Calculated properties

| formula | space group | case | method | remark | result |
|---|---|---|---|---|---|
| lone Co atom on a substrate-free pristine 1H-WS2 single layer | - | adatom at its adsorption site, supercell with 81 sheet atoms | r2SCAN+rVV10 | - | HOMO energy relative to the vacuum level on the atom's side -4.80 eV; LUMO energy relative to the vacuum level on the atom's side -4.12 eV |
| gas-phase reaction GaH2(NCO) → GaH + HNCO | - | - | CCSD(T)//PBE0-D3(BJ) | not checked against measurements | HTS − H_reactants at 298 K, single step 248.8 kJ mol⁻¹ |
| amorphous 5:1:3 indium-gallium-zinc oxide | - | O atom (bonded to 3 In and 1 Zn; 3.26 Å from the defect) at an O vacancy holding two H (charge +2; as one H on metal and a hydroxyl; the missing O was bonded to 3 In and 1 Zn; nearest metals In at 2.1 Å, In at 2.1 Å, In at 2.6 Å, Zn at 2.7 Å and In at 3.6 Å) | r2SCAN | such values missed their lab check; a learned potential made the glass; includes a lasting rearrangement of the glass | ¹⁷O quadrupole coupling C_Q (eQV_zz/h) -2.24 MHz; ηQ 0.74 |
| clean NiAl(110) surface | - | surface Ni atom (bonded to H, 6 Al and 4 Ni; 0.1 Å below the adsorbate-free surface's top heavy atom; one of 2 alike) beside adsorbed atomic H, surface coverage 1.08 nm⁻² | r2SCAN+rVV10 | - | Ni-H bond distance 1.68 Å; length of the shortest nickel–aluminum bond 2.40 Å; Ni-Al bond length (max) 2.52 Å; shortest Ni-Ni bond distance 2.71 Å; Ni-Ni bond length (max) 2.92 Å |
| hydroxylated monoclinic HfO2(-111), with 2.3 terminal OH and 2.3 bridging OH per nm² | - | band of the O-H stretch of OH bonded to two Hf (one mode per cell) at the reacting site after the step O-H* + HfBr4 → O-HfBr3* + HBr, 1.3 nm² cell | r2SCAN+rVV10 | the product may have lower forms | ⟨d⟩ of the stretching bonds 0.963 Å; k∥ (Cartesian, interatomic, along the bond) 48.7 eV/Å² |
| diamond cubic silicon | Fd-3m | Ga_Si-C_i associate, charge 0, C2v symmetry, local vibrational mode: the highest of 2 | r2SCAN | - | kinetic energy distribution (KED) fraction for the C atom in the defect 0.82; greater of the fractional contributions to the mode kinetic energy from the 2 Si neighbours 1.82 Å away from the C of the defect 0.09; mode KE fraction on one Si at 1.82 Å from defect C (lower of 2 values) 0.09; angular deviation from ⟨110⟩ of the motion of the carbon atom in the defect 0 degrees |
| amorphous 3:1:2 indium-gallium-zinc oxide | - | O atom (bonded to 1 In and 2 Zn at 1.91 to 2.07 Å), quenched structure 5, no defects | r2SCAN | such values missed their lab check; a learned potential made the glass | ¹⁷O quadrupole coupling C_Q (eQV_zz/h) 4.29 MHz; ηQ 0.20 |
| amorphous InGaZnO4 with a low mass density of 5.24 g cm⁻³ | - | O atom (bonded to 2 In, 1 Ga and 1 Zn; 2.99 Å from the defect) at an O vacancy holding two H (charge 0; as two H on metals; the missing O was bonded to 2 In and 2 Zn; nearest metals In at 1.9 Å, In at 2.2 Å, Zn at 2.3 Å, Zn at 2.3 Å and Ga at 3.4 Å) | r2SCAN | such values missed their lab check; a learned potential made the glass | ¹⁷O quadrupole coupling C_Q (eQV_zz/h) -2.69 MHz; ηQ 0.73 |
| HCl-covered AlN(10-10) (4.3 HCl/nm², initially bare) | - | removal of one surface atom as AlCl3(g), simulation cell with a 0.93 nm² cross-section parallel to the surface | rev-vdW-DF2//r2SCAN+rVV10 | not checked against measurements; an upper bound | E_rem, lowest value among the sites found, any ligands sourced from the surface 6.94 eV |
| the gas-phase reaction SnMe2(OMe)2 → SnMe2(OMe) + OMe | - | - | a collision-limit estimate on r2SCAN-D4//PBE0-D3(BJ) | not checked against measurements | maximum possible log10 k∞ at 200 °C, k∞ in s⁻¹ -15.0; maximum possible log10 k∞ at 300 °C, k∞ in s⁻¹ -9.0; maximum possible log10 k∞ at 400 °C, k∞ in s⁻¹ -4.8 |
| wurtzite-structure AlN containing 16.7 at.% magnesium and 16.7 at.% hafnium relative to total cations | - | stress-free, Al32Mg8Hf8N48 SQS supercell, one configuration | HSE06 | - | longitudinal sound velocity v33^D 7.68 km/s |
| bare Ru(0001) surface | - | reaction AlEt3 → AlEt2* + Et* (AlEt3 = triethylaluminium) at a full inhibitor layer of aniline (bound by aniline → C6H6N* + ½ H2; 1.9 per nm²), cell footprint 1.57 nm² | rev-vdW-DF2//r2SCAN+rVV10 | not checked against measurements | reaction energy from the separated reactants to the adsorbed products -2.17 eV |
| amorphous 3:1:1 indium-gallium-zinc oxide | - | O atom (bonded to 3 In and 1 Ga; 2.98 Å from the defect) at an O vacancy holding one H (charge -1; as H on metal; the missing O was bonded to 2 In and 1 Ga; nearest metals Ga at 1.9 Å, In at 2.2 Å, In at 2.5 Å, In at 3.5 Å and In at 3.7 Å) | r2SCAN | such values missed their lab check; a learned potential made the glass; it may ionize in a larger cell; metals trap two of the electrons, and in HSE06 such forms are almost never as stable as charge +1 | ¹⁷O quadrupole coupling C_Q (eQV_zz/h) -2.96 MHz; ηQ 0.58 |
| cubic scandium trialuminide | Pm-3m | Ar trapped at a vacancy of Al | PBEsol on rescaled r2SCAN geometries | not checked against measurements; the small cell strains the interstitial, raising its energy | base-10 logarithm of the number of vacancies per host atom needed to bind half of the argon atoms at 100 °C -53.7; base-10 logarithm of the number of vacancies per host atom needed to bind half of the argon atoms at 400 °C -29.7; base-10 logarithm of the number of vacancies per host atom needed to bind half of the argon atoms at 800 °C -18.6 |
| electron-impact polar dissociation of MgF gas to F⁻ + Mg⁺ | - | - | r2SCAN-D4//ωB97X-D3(BJ) | not checked against measurements | minimum energy thermochemically required for the reaction at 0 K 8.80 eV |
| glassy Y2Si2O7 | - | reaction Y-O + H2O → Y-OH + H-O of one molecule with one Y-O bond, avg. over 3 typical bond sites | PBE0-D3(BJ) on r2SCAN+rVV10 geometries | the same calculation in r2SCAN+rVV10 missed its lab check on reaction energies; a learned potential made the glass; the search is unsure in glasses with a metal; many such bonds gave no path; at some sites the attacked bond doesn't fully break | E(product) − E(empty glass) − E(free molecule) 0.17 eV |
| bare Mo(110) surface | - | reaction Mo(PhEt)2 → Mo(PhEt)* + PhEt* (Mo(PhEt)2 = bis(ethylbenzene)molybdenum) at a full inhibitor layer of aniline (bound by aniline → C6H6N* + ½ H2; 2.6 per nm²), cell footprint 1.54 nm² | rev-vdW-DF2//r2SCAN+rVV10 | not checked against measurements; a structure isn't fully relaxed; from a constrained structure, not a true saddle; its electronic state is in doubt; the inhibitors move aside, over an unknown barrier | saddle-point energy relative to the isolated reactants 5.61 eV; change in transition-state energy due to the inhibitor (inhibited − uninhibited, most favorable site on each) 8.51 eV |
| 4H-silicon carbide | - | Cl_C-V_C associate, 4H polytype, charge +2, spin 1/2, on the quasi-cubic site of C and the quasi-cubic site of C, about C1 symmetry, nucleus: C with 4 Si at 1.88 to 2.01 Å, 4.62 Å from the atom with the most spin | PBEsol on HSE06 geometries | - | A_iso(¹³C) 38.3 MHz; b(¹³C) (where A∥ = a + 2b) 5.12 MHz; net unpaired spin inside the atomic Voronoi polyhedron 0.054 electrons |
| gas-phase reaction PbF → Pb + F | - | - | PBE0-D3(BJ) | spin-orbit coupling is treated only roughly | reactant Pb-F distance to the leaving group 2.052 Å; total bond order to the leaving ligand (Wiberg-Mayer analysis) 0.69; relaxed force constant of the bond that breaks 276 N/m; total Bader charge of the departing ligand in the reactant complex -0.72 e; electronic dissociation energy to frozen fragments 443 kJ mol⁻¹ |
| amorphous Ga2O3 | - | O atom (bonded to 3 Ga; 3.65 Å from the defect) at an O vacancy (charge 0; the missing O was bonded to 3 Ga; nearest metals Ga at 1.4 Å, Ga at 1.5 Å, Ga at 2.3 Å, Ga at 3.2 Å and Ga at 3.6 Å) | HSE06 on r2SCAN geometries | such values missed their lab check; a learned potential made the glass | ¹⁷O quadrupole coupling C_Q (eQV_zz/h) 5.77 MHz |
| non-crystalline Al2O3 carrying 7.2 OH per nm² of surface | - | C atom (bonded to 2 H, O and C) of intact adsorbed BuOH, surface coverage 0.90 nm⁻² | r2SCAN+rVV10 | one small patch, and a learned potential made the glass; the surface is metastable, as it has a lower form | C-H bond distance 1.09 Å; C-O bond distance 1.46 Å; interatomic distance between bonded C atoms 1.51 Å; z coordinate relative to the highest non-hydrogen atom of the slab without adsorbate 0.9 Å |
| amorphous Si3N4 with 4.3 NH2 and 4.3 NH per nm² | - | reaction N-H* + MoO2(acac)2 → N-MoO2(acac)* + Hacac (MoO2(acac)2 = bis(acetylacetonato)dioxomolybdenum) at a full inhibitor layer of acetylacetone (enol) (bound by Hacac + NH2* → C5H7O2* + NH3; 3.4 per nm²), 1.16 nm² cell, gas at 10 Pa | transition-state theory on optB88-vdW//r2SCAN+rVV10 | not checked against measurements; crowded by its periodic images; from a constrained structure, not a true saddle; its edge-sharing tetrahedra may be unusually reactive; one patch of a glass that a learned potential made; the final products' energy is unknown; the slab has a lower form; with estimated vibrations | lg(r_net / s⁻¹) per site, competing pathways excluded, T = 150 °C -44.0; lg(r_net / s⁻¹) per site, competing pathways excluded, T = 250 °C -35.9; lg(r_net / s⁻¹) per site, competing pathways excluded, T = 350 °C -30.6 |
| the reaction SiBr3Cl* → SiBr3* + Cl* on Si/Ti-terminated C54-TiSi2(131) (axes a < b < c) | - | - | harmonic transition-state theory on rev-vdW-DF2 | this method missed its lab check on barriers; it probably has a faster way to split; only an estimate, as no saddle converged; a reactant or product has no intact minimum | log10 kb (s⁻¹ per site, unit coverages) at 300 °C -10.3 |
| WSi2 | I4/mmm | C11b structure, in tension along [100], other stresses relaxed | r2SCAN | this method missed its lab check; in r2SCAN an instability sets in before the peak | ideal strength in tension (first peak of the true stress vs. strain curve) 40.4 GPa; σ_ideal/E 0.097 |